{"formula": "bare monoclinic ZrO2(-111)", "case": "S atom (in ClOS; bonded to O and Cl, and to O of the surface) of reacted SOCl2 (split into ClOS (on O and Zr) and Cl (on Zr)), coverage 0.75 per nm²", "xc": "PBEsol ΔSCF on r2SCAN+rVV10 geometries", "remark": "not checked against measurements; other products may be lower; less sure, as electrons probably drifted into a level that the hole pulls down", "S 2p3/2 core-level shift relative to S bonded to O and 2 Cl in gas-phase SOCl2 [eV]": -2.01}